HBr/Al(111), clean surface, coverage 0.91 per nm², reacted: split into Br (on Al) and H (on Al), 1 Br-H bond opened by rev-vdW-DF2 (remark: the same calculation in r2SCAN+rVV10 missed its lab check; other products may be lower) -> reactive adsorption energy from the gas (negative if exothermic) -1.27 eV